Computed values

When a Zr atom (in C6H18N3Zr; bonded to 3 N, and to 3 O of the surface) of reacted Zr(NMe2)4 (split into C6H18N3Zr (on O and Zr) and C2H6N (on Zr)) on bare monoclinic ZrO2(-111) (coverage 0.75 per nm²) is calculated with r²SCAN on r²SCAN+rVV10 geometries (remark: other products may be lower), the Zr Bader charge (ground state) is 2.48 e, the Zr Bader charge (core-hole state, incl. hole charge) is 2.44 e and the ΔN_Bader of the adsorbate (core-hole state minus ground state, overestimates charge transfer) is 0.44.